Simulation summary

LiSr₃SbO₆ (R3̄c, #167), holes in the valence band; HSE06 + spin-orbit coupling; highest power factor over relaxation time (300 K): 15 ×10¹⁰ W/(m K² s); highest power factor over relaxation time (600 K): 26 ×10¹⁰ W/(m K² s); highest power factor over relaxation time (900 K): 29 ×10¹⁰ W/(m K² s)
h-BN (P63/mmc), electrons; r2SCAN + spin-orbit coupling; highest power factor over relaxation time (300 K): 24 ×10¹⁰ W/(m K² s); highest power factor over relaxation time (600 K): 66 ×10¹⁰ W/(m K² s); highest power factor over relaxation time (900 K): 120 ×10¹⁰ W/(m K² s)